Mg2InN in Cmcm was studied in r²SCAN, where its DOS(EF) equals 0.11 per eV per atom.